First-principles data

[LDA+U] LiCdCoF6 (No. 163), antiferromagnetic order between adjacent (0001) planes: largest spin moment on one atom = 3.205 μB
[PET-OMAD-S (machine-learned potential)] Ag2ClBr (No. 123): formation energy = -0.2 eV per atom
[DFT (LDA)] YCuAs2 (P4/nmm): theoretical band gap = 0.0 eV
[DFT-PBE] W2MoO9 (No. 123), at a pressure of 10 GPa: lattice constant a = 3.778 Å, lattice constant c = 11.33 Å, density = 6.237 g/cm³, mean distance to the nearest neighbour = 1.887 Å, shortest distance from O to its first shell of neighbours = 1.881 Å, longest distance from O to its first shell of neighbours = 1.894 Å
[optB88-vdW] ZrO2 (P42/nmc) (remark: doubtful): hole mass (harmonic mean over directions) = 1.526 m_e
[SevenNet-l3i5 (machine-learned potential)] AuAg2NiIn (R3m): elastic constant C44 = 23.14 GPa, Poisson's ratio (Hill average) = 0.423, longitudinal speed of sound in a polycrystal = 3.414 km/s, transverse speed of sound in a polycrystal = 1.250 km/s, elastic Debye temperature = 162.2 K
[DFT (LDA)] 1T-NiTe2 (No. 164), -3% strain applied along the [0001] axis: density of states within about 0.2 eV of the Fermi level = 0.500 states/eV per atom, mean Fermi velocity = 6.134 10⁵ m/s, uniaxial stress, positive in tension = -2.443 GPa
[DFT-PBE] MoC2 (No. 180): density of states within about 0.2 eV of the Fermi level = 0.372 states/eV per atom
[PET-OMat-S (machine-learned potential)] Ti3SiO8 (P2/m), -1.2% biaxial strain in the (001) plane: volume = 10 Å³ per atom
[GW (G₀W₀@PBE)] HfSiO4 (Cmmm), -3% biaxial strain in the (001) plane: theoretical smallest direct gap = 4.014 eV
[DFT-PBE] Ti2SiN (R-3m): volume = 13 Å³ per atom
[PBE+U] GeVFeO4 (P212121): volume = 12 Å³ per atom
[DFT (LDA)] Cd2SSe (No. 156): lowest optical phonon at the zone centre (negative if imaginary) = 36.49 cm⁻¹
[DFT-PBEsol] In2Te3, two-dimensional crystal: density of states within about 0.2 eV of the Fermi level = 0.394 states/eV per atom, mean in-plane Young's modulus of the sheet = 48.61 N/m
[DFT (LDA)] PbSnSeTe (No. 123), +1% strain applied along the [110] axis: volume = 29 Å³ per atom
[DFT-PBEsol] ZrTi3Si4 (No. 9), +0.75% isotropic strain within the (001) plane: density of states within about 0.4 eV of the Fermi level = 0.419 states/eV per atom